DFT results

B3LYP-D4/C-PCM run on the fifth transition state in the aqueous oxidation of the Si-H bond of Si(NH2)3-H (a cluster model of hydrogen-rich nitride or polysilazane) by H2O2, 3 further explicit waters, etchant at 1 mol/L, multistep oxidation; at this point: H-O forms, Si-H breaks, O-O breaks and H transfer finished: Si–H_LG distance (LG: leaving group) = 1.604 Å, imag. freq. (abs. value) = 676 cm^-1
ωB97X-D3(BJ) run on gaseous SiHClBrI⁻, doublet, anion of: bromochloroiodosilane finished: Si–H distance = 1.487 Å, Si–Cl distance = 2.113 Å, Si–Br distance = 2.407 Å, Si–I distance = 2.697 Å, ∠Br–Si–Cl = 101 degrees, ∠Br–Si–H = 96 degrees
ωB97X-D3(BJ) run on gas-phase reaction of PtCl2(CO)2 with SiH2Cl2 giving the oxidative-addition product PtH(SiHCl2)Cl2(CO)2 finished: product Si-H distance for the bond that was broken = 2.80 Å, residual Si···H Mayer bond order in the product after cleavage of that bond = 0.04, d(Pt–Si) of the new bond in the product = 2.33 Å, Mayer's bond order for the new platinum-silicon bond in the reaction product = 0.77, d(Pt–H) of the new bond in the product = 1.56 Å, Mayer's bond order for the new platinum-hydrogen bond in the reaction product = 0.79
ωB97X-D3(BJ) run on gaseous SiH(NH2)2⁺, singlet, cation of: diamidohydridosilicon finished: Si–H interatomic distance (central atom to ligand) = 1.460 Å, Si–N interatomic distance (central atom to ligand) = 1.642 Å, ∠H–Si–N = 119 degrees, θ(N–Si–N) = 122 degrees
B3LYP-D4/C-PCM run on second transition state in the aqueous oxidation of the Si-H bond of Si(GeH3)(OH)2-H (a cluster model of SiGe) by HO2⁻, 3 further explicit waters, etchant at 1 mol/L, multistep oxidation; at this point: H-O forms, Si-H breaks and O-O breaks finished: Si–H_LG distance (LG: leaving group) = 1.562 Å, imag. freq. (abs. value) = 559 cm^-1
B3LYP-D4/C-PCM run on intermediate in the aqueous oxidation of the Si-H bond of Si(BH3⁻)(SiH3)(OH)-H (a cluster model of silicon with boron) by HO2⁻, 3 further explicit waters, etchant at 1 mol/L, multistep oxidation; at this point: adduct (remark: continuum solvation is poor at so high a charge) finished: Si–H_LG distance (LG: leaving group) = 1.500 Å
B3LYP-D4/C-PCM run on intermediate in the aqueous cleavage of the Si-H bond of Si(SiH3)3-H (a cluster model of silicon) by F⁻ with NH4⁺, 3 further explicit waters, etchant at 1 mol/L, its parts already together, associative path; at this point: adduct finished: Si–H_LG distance (LG: leaving group) = 1.492 Å, new-bond length d(Si–F) = 1.919 Å, angle between the newly bound group and the leaving group at the reaction center = 86 degrees
ωB97X-D3(BJ) run on gaseous SiHBrI⁺, singlet, cation of: bromoiodosilyl radical finished: Si–H distance = 1.467 Å, Si–Br distance = 2.105 Å, Si–I distance = 2.295 Å, ∠Br–Si–H = 117 degrees, ∠Br–Si–I = 122 degrees, ∠H–Si–I = 121 degrees
ωB97X-D3(BJ) run on gaseous SiH(NHMe)⁺, doublet, cation of: hydrido(methylamido)silicon finished: Si–H interatomic distance (central atom to ligand) = 1.490 Å, Si–N distance = 1.639 Å, ∠H–Si–N = 116 degrees
B3LYP-D4/C-PCM run on third transition state in the aqueous cleavage of the Si-H bond of Si(GeH3)2(OH)-H (a cluster model of SiGe) by OH⁻, 3 further explicit waters, etchant at 1 mol/L, associative path; at this point: H transfer finished: Si–H_LG distance (LG: leaving group) = 3.392 Å, imag. freq. (abs. value) = 1020 cm^-1
ωB97X-D3(BJ) run on reaction SiH2I2(g) + Si2H6(g) → SiH3SiHI2(g) + SiH4(g) finished: r(Si–H) of the reacting bond in the first reactant = 1.48 Å, Mayer bond order of the first reactant's reacting silicon–hydrogen bond = 0.94, Si Hirshfeld charge (first reactant) = 0.24 e, reacting Si–Si bond distance in reactant 2 = 2.33 Å, Mayer bond order for the Si-Si bond of the second reactant that undergoes reaction = 0.95, partial atomic charge (Hirshfeld) on the reacting silicon of the second reactant = 0.2 e
ωB97X-D3(BJ) run on the gas-phase ligand exchange SiHCl3 + BCl3 → SiCl4 + BHCl2 finished: r(Si–H) of the reacting bond in the first reactant = 1.47 Å, Mayer bond order of the first reactant's reacting silicon–hydrogen bond = 0.94, Si Hirshfeld charge (first reactant) = 0.35 e, R_B–Cl (reacting bond in reactant 2) = 1.74 Å, Mayer bond order of the reacting B-Cl bond in the second reactant = 1.33, Hirshfeld charge on B in the second reactant = 0.16 e
B3LYP-D4/C-PCM run on second transition state in the aqueous cleavage of the Si-H bond of Si(SiH3)3-H (a cluster model of silicon) by water (helped by F⁻), 3 further explicit waters, etchant at 1 mol/L, associative path; at this point: Si-H breaks and H transfer finished: Si–H_LG distance (LG: leaving group) = 1.648 Å, imag. freq. (abs. value) = 125 cm^-1
B3LYP-D4/C-PCM run on first transition state in the aqueous cleavage of the Si-H bond of SiH(SiH3)2-H (a cluster model of silicon) by OH⁻, 3 further explicit waters, etchant at 1 mol/L, associative path; at this point: Si-O forms finished: Si–H_LG distance (LG: leaving group) = 1.488 Å, imag. freq. (abs. value) = 90 cm^-1, d(Si–O) of the forming bond = 2.202 Å, ∠(forming bond, bond to LG) = 79 degrees
B3LYP-D4/C-PCM run on the second intermediate in the aqueous cleavage of the Si-H bond of Si(GeH3)F2-H (a cluster model of SiGe) by HF2⁻, 3 further explicit waters, etchant at 1 mol/L, associative path; at this point: adduct finished: Si–H_LG distance (LG: leaving group) = 1.500 Å
B3LYP-D4/C-PCM run on intermediate in the aqueous oxidation of the Si-H bond of Si(SiH3)F2-H (a cluster model of silicon) by HO2⁻, 3 further explicit waters, etchant at 1 mol/L, multistep oxidation; at this point: adduct finished: Si–H_LG distance (LG: leaving group) = 1.483 Å, new-bond length d(Si–O) = 1.800 Å, angle between the newly bound group and the leaving group at the reaction center = 92 degrees
B3LYP-D4/C-PCM run on second transition state in the aqueous cleavage of the Si-H bond of SiH2(GeH3)-H (a cluster model of SiGe) by OH⁻, 3 further explicit waters, etchant at 1 mol/L, associative path; at this point: Si-H breaks finished: Si–H_LG distance (LG: leaving group) = 2.308 Å, imag. freq. (abs. value) = 230 cm^-1
B3LYP-D4/C-PCM run on the first transition state in the aqueous cleavage of the Si-H bond of Si-H on the dimer of a nine-atom cage cut from Si(100) and capped with H (a cluster model of silicon) by F⁻, 3 further explicit waters, etchant at 1 mol/L, associative path; at this point: Si-O forms and 2 H transfers finished: Si–H_LG distance (LG: leaving group) = 1.488 Å, imag. freq. (abs. value) = 533 cm^-1, d(Si–O) of the forming bond = 2.163 Å, ∠(forming bond, bond to LG) = 83 degrees
ωB97X-D3(BJ) run on product complex for the gas-phase ligand-exchange reaction SiH2Cl2 + Al(CH3)3 → SiHCl2CH3 + AlH(CH3)2, 2S+1 = 1 finished: scissile Si–H bond distance = 2.82 Å, Mayer bond order (MBO) of the Si–H bond cleaved during the reaction = 0.06, scissile Al–C bond distance = 3.79 Å, Mayer bond order (MBO) of the Al–C bond cleaved during the reaction = 0.00, r_Si–C (bond formed during the reaction) = 1.84 Å, Si–C Mayer BO (bond made in the reaction) = 1.17
ωB97X-D3(BJ) run on the gas-phase protolysis SiHCl3 + H2O2 → SiCl3OOH + H2 finished: r(Si–H) of the reacting bond in the first reactant = 1.47 Å, Mayer bond order of the first reactant's reacting silicon–hydrogen bond = 0.94, Si Hirshfeld charge (first reactant) = 0.35 e, R_H–O (reacting bond in reactant 2) = 0.97 Å, Mayer bond order of the reacting H-O bond in the second reactant = 0.98
B3LYP-D4/C-PCM run on second transition state in the aqueous cleavage of the Si-H bond of SiH(SiH3)2-H (a cluster model of silicon) by F⁻, 3 further explicit waters, etchant at 1 mol/L, associative path; at this point: Si-H breaks and H transfer finished: Si–H_LG distance (LG: leaving group) = 2.118 Å, imag. freq. (abs. value) = 303 cm^-1
B3LYP-D4/C-PCM run on intermediate in the aqueous oxidation of the Si-H bond of Si(OSiH3)3-H (a cluster model of silicon's native oxide) by H2O2, 3 further explicit waters, etchant at 1 mol/L, multistep oxidation; at this point: adduct finished: Si–H_LG distance (LG: leaving group) = 1.486 Å
B3LYP-D4/C-PCM run on second transition state in the aqueous oxidation of the Si-H bond of Si(OSiH3)3-H (a cluster model of silicon's native oxide) by peracetic acid, 3 further explicit waters, etchant at 1 mol/L, multistep oxidation; at this point: H-O forms, Si-H breaks, O-O breaks and H transfer finished: Si–H_LG distance (LG: leaving group) = 1.565 Å, imag. freq. (abs. value) = 516 cm^-1
B3LYP-D4/C-PCM run on transition state in the aqueous cleavage of the Si-H bond of SiH(GeH3)2-H (a cluster model of SiGe) by water, 3 further explicit waters, in pure water, direct path with no adduct; at this point: Si-O forms, Si-H breaks and 4 H transfers finished: Si–H_LG distance (LG: leaving group) = 1.656 Å, imag. freq. (abs. value) = 345 cm^-1, d(Si–O) of the forming bond = 1.817 Å, ∠(forming bond, bond to LG) = 173 degrees